Simulation summary

Within diffusion Monte Carlo on cohesion (with LDA's fixed nodes), orthorhombic Ca2Si is found to have a cohesive energy by diffusion Monte Carlo of 3.24 eV per atom.
Within DFT-HSE06, KSrTiRuO6 in Pmmm is found to have a calculated least direct gap of 2.47 eV.
O1-NiO2 in #164 was studied in DFT-r2SCAN, where its centre of the filled Ni d states equals -2.83 eV.
Zr4Ca3As3 in #12 was studied in DFT-r2SCAN, where its largest atomic moment equals 0.62 μB, its magnetisation equals 0.00 T, its size of the spin polarisation at Fermi level equals 0.00 % and its lead of parallel spins over the best other order equals -70 meV per magnetic atom.
Within PBEsol+DMFT at 600 K, Cu3MgRh2O6 in C2/m (double counting: following, bands: pbesol, kelvin: 600) is found to have a magnetic ions' share of the states at the poorer edge of the gap by DMFT, taken as 0 if there is no gap or a wide band sets it of 0.00 %.
Ta3Si2 in #127 (no spin) was studied in DFT-r2SCAN, where its volume equals 15.6 Å³ per atom.
Sc3BSe6 in #157 was studied in r2SCAN+rVV10, where its magnetic moment equals 0.00 μB per atom.
Al3SrB in #65 was studied in DFT-r2SCAN, where its volume equals 19.6 Å³ per atom.
the ordered Mg0.5Hg0.25Cd0.25Te(110) surface in #82 was studied in r2SCAN+rVV10, where its surface energy equals 0.39 J/m².
Within PBEsol+DMFT at 600 K with a fixed double counting, paramagnetic, Ti3Cu2TlRb3Se8 in #166 (double counting: fixed, bands: pbesol, kelvin: 600) is found to have a paramagnet's gap by DMFT of 0.0 eV, a mass enhancement by DMFT of 1.66, an electronic heat capacity coefficient γ by DMFT, per formula unit of 46.3 mJ/(mol K²), a paramagnet's largest lasting local moment along one axis by DMFT of 0.55 μB and a largest instantaneous local moment along one axis by DMFT of 1.53 μB.
Within DFT-r2SCAN, In2Sc2N3 in #164 (no spin) is found to have a formation energy of -1.22 eV per atom.
the LiBe4H21B4(101) surface in #129 was studied in DFT-r2SCAN, where its surface energy equals 0.04 J/m².